DFT results

Task: estimate the DFT-r2SCAN result for a Zn atom (bonded to 4 O; 2.92 Å from the defect) at an O vacancy holding one H (charge -1; as H on metal; the missing O was bonded to 2 Ga and 2 Zn; nearest metals Ga at 1.3 Å, Zn at 1.8 Å, Zn at 2.1 Å, Zn at 3.2 Å and Zn at 3.4 Å) in non-crystalline Ga-Zn oxide of metal composition Ga:Zn = 1:1 (remark: such values missed their lab check; a learned potential made the glass; metals trap two of the electrons, and in HSE06 such forms are almost never as stable as charge +1).
Answer: C_Q (e²qQ/h) of ⁶⁷Zn -29.3 MHz and electric field gradient asymmetry parameter 0.55

Q: What does r2SCAN-D4//ωB97X-D3(BJ) give for the gas-phase dissociation ZnH(hmds) → ZnH + hmds (hmds: bis(trimethylsilyl)amido) (remark: not checked against measurements)?
A: The dissociation energy at 0 K is 3.84 eV.

Q: What does r2SCAN+rVV10 give for the reaction Si-H + H2S → Si-SH + H2 of one molecule with one Si-H bond in amorphous Si44N62H26 (a model of SiN:H at 20 at.% H concentration) (at one 1.48 Å bond picked as typical, with the attacked Si bonded to 1 H and 3 N, and the leaving H to 1 Si, with the molecule beside it, before it reacts) (remark: the glass is a bond-switching model)?
A: The Si(attacked)–H(leaving) distance is 1.47 Å, the r(Si_attacked–S_molecule) is 2.64 Å, the internuclear distance r from the transferred H to the S of the attacking molecule is 1.34 Å and the r(H···H) between the transferring and leaving atoms is 2.36 Å.

Task: estimate the optB88-vdW//rev-vdW-DF2 result for the reaction AlCpI2* → AlCpI* + I* on Al/Co-terminated CoAl(110) (remark: the same calculation in rev-vdW-DF2 missed its lab check; a bond is so stretched that an adsorbate may be little more than its pieces; close to its periodic image, so may depend on the cell's size; the barrier may be far too high, as the path may not begin at the reactant's lowest pose; no saddle was found on the path).
Answer: proposed-path barrier height above the adsorbed initial state 0.48 eV